Calculated properties

According to PET-OMat-S (machine-learned potential), Ta2WSi6 in C222 has a bulk modulus of 195 GPa.
At the DFT (PBEsol) level, VNi5 in P-62m shows a bulk modulus of 240 GPa.
According to DFT (PBEsol), Pb2HgSn3Se6 in C2/m has a bulk modulus of 38 GPa.
According to DFT (PBEsol), Ti2NiPd in P4mm has a bulk modulus of 159 GPa.
According to DFT (PBEsol), Cu6Zn2N in Fm-3m has a bulk modulus of 154 GPa.
According to DFT (PBEsol), TaFeCoPb in F-43m has a bulk modulus of 197 GPa.
At the HSE06+D3(BJ) level, Hf2TaSe4Te2 in P3m1 shows a bulk modulus of 43 GPa.
At the PET-OMAD-S (machine-learned potential) level, ordered In0.2Al0.8As0.2Sb0.8 in R3m shows a bulk modulus of 50 GPa.
At the SevenNet-0 (machine-learned potential) level, SrAuSi2P3 in P2_1/m shows a bulk modulus of 36 GPa.
At the r2SCAN meta-GGA level, L12 tantalum trialuminide shows a bulk modulus of 138 GPa.
At the SevenNet-l3i5 (machine-learned potential) level, Hf5Cd in P4/mmm shows a bulk modulus of 93 GPa.
According to HSE06 hybrid DFT, scandium oxyorthosilicate in Cmc2_1 has a bulk modulus of 136 GPa.
According to MACE-MPA-0 (machine-learned potential), Ca2PtO4 in Cmmm has a bulk modulus of 97 GPa.
At the DFT (PBEsol) level, In5PBi2Sb2 in C2/m shows a bulk modulus of 48 GPa.
According to DFT-LDA, Ba2SeH2 in P-3m1 has a bulk modulus of 37 GPa.
At the r2SCAN meta-GGA level, MgCdO2 in R-3m shows a bulk modulus of 156 GPa.
At the DFT (PBEsol) level, Pt2Al3 in P-3m1 shows a bulk modulus of 167 GPa.
According to MACE-MPA-0 (machine-learned potential), LuAlTa2O8 in P2/m has a bulk modulus of 197 GPa.
According to DFT (PBEsol), TlInMo2O8 in P-3m1 has a bulk modulus of 36 GPa.
At the PET-OMat-S (machine-learned potential) level, Hf3Sc3Ru4Ga2 in I4/mmm shows a bulk modulus of 131 GPa.
At the DFT (PBEsol) level, InGaSTe2 in Cc shows a bulk modulus of 22 GPa.
At the SevenNet-0 (machine-learned potential) level, ordered Cd0.5Hg0.5InF5 in P-1 shows a bulk modulus of 25 GPa.
At the SevenNet-l3i5 (machine-learned potential) level, Sc3AgAl2 in P4/mmm shows a bulk modulus of 74 GPa.
According to HISS, Ir3Cu in P4/mmm has a bulk modulus of 309 GPa.